{"formula": "Lu2OsPd", "sg": "P4/mmm", "xc": "DFT-r2SCAN", "Os quadrupolar coupling constant CQ (absolute value) [MHz]": 280, "frequency of the uppermost Os NQR line [MHz]": 140}
{"formula": "LaRuIrGe2", "sg": "I-4m2", "xc": "DFT-r2SCAN", "EFG Vzz (Ru) [×10²¹ V/m²]": -0.61}
{"formula": "Rb3BiF7", "sg": "Cm", "xc": "DFT-r2SCAN", "number of 4p electrons per rubidium atom in filled states": 6.0, "occupied Rb 4p band centre relative to the VBM [eV]": -8.74, "number of 6s electrons per bismuth atom in filled states": 1.5, "occupied Bi 6s band centre relative to the VBM [eV]": -8.07, "number of 6p electrons per bismuth atom in filled states": 0.9, "occupied Bi 6p band centre relative to the VBM [eV]": -4.58}
{"formula": "O3-type sodium chromium disulfide", "xc": "r²SCAN with spin–orbit coupling", "orbital moment per Cr atom (M ∥ c) [Bohr magnetons]": -0.016, "orbital moment μL of Cr for spins parallel to the a axis [Bohr magnetons]": -0.017}
{"formula": "Y5Zn2Te", "sg": "I4/mcm", "xc": "DFT-r2SCAN", "number of interstitial electrons per formula unit": 0.24}
{"formula": "Zr5MnRu4", "sg": "P4/mmm", "xc": "r²SCAN with spin–orbit coupling", "orbital moment per Mn atom (M ∥ c) [Bohr magnetons]": -0.001, "orbital moment μL of Mn for spins parallel to the a axis [Bohr magnetons]": 0.002}
{"formula": "FeCo5", "sg": "P-3m1", "xc": "r²SCAN with spin–orbit coupling", "orbital moment per Fe atom (M ∥ c) [Bohr magnetons]": 0.052, "orbital moment μL of Fe for spins parallel to the a axis [Bohr magnetons]": 0.052}
{"formula": "Rb3AuTe", "sg": "P21/m", "case": "197Au Mössbauer spectrum", "xc": "r²SCAN+rVV10", "quadrupole splitting ΔEQ of Au [mm/s]": -2.85, "EFG Vzz (Au) [×10²¹ V/m²]": -24.3, "η of the EFG at Au": 0.83}
{"formula": "skutterudite iridium triarsenide", "case": "for T = 600 K", "xc": "DFT-r2SCAN", "ω at 50% κph accumulation [cm⁻¹]": 55, "ω at 90% κph accumulation [cm⁻¹]": 120}
{"formula": "SrZnC", "sg": "C2/m", "xc": "DFT-r2SCAN", "daylight transmission at 10 nm thickness [%]": 53}
{"formula": "V3Cr2Ga2", "sg": "C2/m", "xc": "r²SCAN with spin–orbit coupling", "anisotropy constant K [MJ/m³]": 0.068, "magnetocrystalline anisotropy (MCA) [meV per magnetic atom]": 0.0080}
{"formula": "I4/mcm Ba3SiO5(112) on R-3 MgTiO3(10-14)", "xc": "r²SCAN+rVV10", "ideal work of separation [J/m2]": 0.53, "dipole-induced potential shift at the interface [eV]": -1.34}
{"formula": "Ga2GeO5", "sg": "Cmcm", "case": "native oxygen interstitial, Δμ at the growth limit of lowest defect ΔHf", "xc": "r²SCAN with HSE06 band edges", "formation energy at the VBM for charge state +3 [eV]": -0.41, "formation energy at the VBM for charge state +2 [eV]": 0.50}
{"formula": "Y5PtAg4", "sg": "P4/mmm", "xc": "DFT-r2SCAN", "EFG Vzz (Pt) [×10²¹ V/m²]": -3.69, "η of the EFG at Pt": 0.00}
{"formula": "BaAuSb", "sg": "I41md", "xc": "r²SCAN+rVV10", "EFG Vzz (Au) [×10²¹ V/m²]": 46.7, "η of the EFG at Au": 0.00}
{"formula": "ordered Hf0.5Ti1.5Mn", "sg": "P4/mmm", "xc": "DFT-r2SCAN", "mean spins by Hirshfeld partitioning (Mn) [μB]": 2.55}
{"formula": "Ti6Nb5Au", "sg": "Immm", "xc": "DFT-r2SCAN", "EFG Vzz (Au) [×10²¹ V/m²]": -1.07, "η of the EFG at Au": 0.69, "Au quadrupolar coupling constant CQ (absolute value) [MHz]": 14.2, "frequency of the uppermost Au NQR line [MHz]": 7.63}
{"formula": "Ba2GaGeN", "sg": "P21/m", "case": "hydrogen interstitial defect, Δμ at the growth limit of lowest defect ΔHf", "xc": "r²SCAN+rVV10 with HSE06 band edges", "formation energy at the VBM for charge state +1 [eV]": 0.20}
{"formula": "tetragonal PbTiO3", "sg": "P4mm", "case": "O vacancy, site 1b at 0.5 0.5 0.84", "xc": "DD-RSH-CAM", "remark": "further charges may be stable", "0–0 transition energy for hole capture starting from charge state +1 [eV]": 2.43, "crossing-point barrier for nonradiative multiphonon hole capture by the center in charge state +1 [eV]": 0.24, "PL peak position for radiative hole capture by the +1 charge state [eV]": 1.13}
{"formula": "In5Ga4Sn", "sg": "Cm", "xc": "DFT-r2SCAN", "distance to the convex hull [meV atom⁻¹]": 91}
{"formula": "GaAl2P3", "sg": "Cc", "case": "Al vacancy, site 4a at 0.5 0.08 0.5, in the growth that favours it most", "xc": "r²SCAN with HSE06 band edges", "remark": "further charges may be stable", "defect formation energy at mid-gap [eV]": 3.58}
{"formula": "Ba2NiRuO6", "sg": "Fm-3m", "xc": "DFT-HSE06", "theoretical bandgap energy [eV]": 0.8}
{"formula": "BaCaPdAu", "sg": "R3m", "case": "Au-197 Moessbauer spectrometry", "xc": "DFT-r2SCAN", "quadrupole splitting ΔEQ of Au [mm/s]": 0.66, "EFG Vzz (Au) [×10²¹ V/m²]": 6.25, "η of the EFG at Au": 0.00}
{"formula": "Mg2VN3", "sg": "Cmc21", "case": "nickel on the magnesium site", "xc": "r²SCAN with HSE06 band edges", "remark": "further charges may be stable", "(2+/+) thermodynamic transition level above the valence band edge [eV]": 0.15, "(0/−) thermodynamic transition level below the conduction band edge [eV]": 0.50}